crystal & case & method & remark & adsorption-induced change in the spin magnetic moment of the ferromagnetic slab [μB per molecule] \\
\hline
clean Co(0001) single-crystal surface & ordered monolayer of the phosphonic acid C11H26NO3P (R-PO(OH)2 → RPO3H* + ½ H2, R = 11-aminoundecyl), 3.17 molecules per nm², 1 per cell & r²SCAN+rVV10 on rev-vdW-DF2 geometries & not checked against measurements; uncertain by about 0.2 μB & 0.4 \\
clean Ni(111) single-crystal surface & ordered monolayer of the amine C18H39N (R-NH2 → RNH2*, R = octadecyl), 4.81 molecules per nm², 1 per cell & rev-vdW-DF2 & not checked against measurements; uncertain by about 0.2 μB & -0.2 \\